DFT results

Task: estimate the HSEsol result for the Ca<sub>Ga</sub> defect in beta-Ga<sub>2</sub>O<sub>3</sub> (C2/m, monoclinic) (lowest formation energy configuration for each q) (remark: not checked against measurements).
Answer: (0/+1) CTL above the VBM 0.48 eV, pressure coefficient of the (+1/0) transition level relative to the valence band maximum 1 meV/GPa and pressure coefficient of the depth of the (+1/0) charge transition level below the conduction band edge 44 meV/GPa

Task: estimate the DD-r2SCAN result for the V<sub>In</sub> defect in CuAu-I ordered GaInAs<sub>2</sub> (P-4m2, tetragonal) (N↑ − N↓ equivalent to 2 μB at q = -1 and 1 μB at q = -2).
Answer: (-2/-1) CTL above the VBM 0.51 eV and (-2/-1) CTL below the CBM 0.14 eV

Q: What does r2SCAN with HSE06 band edges give for the Mo<sub>Te</sub> defect in α-TeO<sub>2</sub> (remark: less sure for a partly filled d or f shell; the host's gap may be too narrow)?
A: The (0/+2) CTL above the VBM is 2.15 eV, the (0/+2) CTL below the CBM is 2.01 eV, the (-1/0) CTL above the VBM is 2.78 eV, the (-1/0) CTL below the CBM is 1.39 eV, the (-2/-1) CTL above the VBM is 3.41 eV and the (-2/-1) CTL below the CBM is 0.76 eV.

Task: estimate the DFT-HSE06 result for Ni adsorbed on free-standing monolayer 1T-ZrS<sub>2</sub> (remark: such values missed their lab check).
Answer: (+1/+2) CTL above the VBM 0.29 eV, (+1/+2) CTL below the CBM 1.77 eV, vacuum-referenced (+2/+1) charge transition level -6.82 eV, (0/+1) CTL above the VBM 1.32 eV, (0/+1) CTL below the CBM 0.73 eV and vacuum-referenced (+1/0) charge transition level -5.79 eV

Task: estimate the HSE06 on r2SCAN geometries result for Cu interstitial in a-Na<sub>2</sub>Si<sub>2</sub>O<sub>5</sub> (averaged over cells with only the lowest-energy site of each counted) (remark: not checked against measurements; a learned potential made the glass).
Answer: (+1/+2) CTL above the VBM 1.84 eV and (-1/+1) CTL above the VBM 4.35 eV

Q: What does r2SCAN+rVV10 + spin-orbit coupling give for substitutional defect Hf_Mo in an unsupported 2H-MoSe<sub>2</sub> sheet one monolayer thick (remark: such values missed their lab check)?
A: The (0/+1) CTL above the VBM is -0.24 eV, the (0/+1) CTL below the CBM is 1.70 eV, the vacuum-referenced (+1/0) charge transition level is -5.72 eV, the (-1/0) CTL above the VBM is 0.53 eV, the (-1/0) CTL below the CBM is 0.93 eV and the vacuum-referenced (0/-1) charge transition level is -4.95 eV.

Task: estimate the DFT-r2SCAN result for the V<sub>O</sub>-V<sub>O</sub> complex in wurtzite ZnO (P6<sub>3</sub>mc, hexagonal) (N↑ − N↓ equivalent to 1 μB at q = +3 and 0 μB at q = +2) (remark: one charge is never the lowest (negative U); the pair isn't bound at some charges; one charge would lose its carrier to a band; this method missed its lab check).
Answer: (+2/+3) CTL above the VBM -0.49 eV and (+2/+3) CTL below the CBM 1.75 eV

Task: estimate the DFT-HSE06 result for titanium ad-atom on a single freestanding sheet of 2H-phase WTe<sub>2</sub> (remark: such values missed their lab check).
Answer: (+1/+2) CTL above the VBM -0.13 eV, (+1/+2) CTL below the CBM 1.66 eV and vacuum-referenced (+2/+1) charge transition level -5.13 eV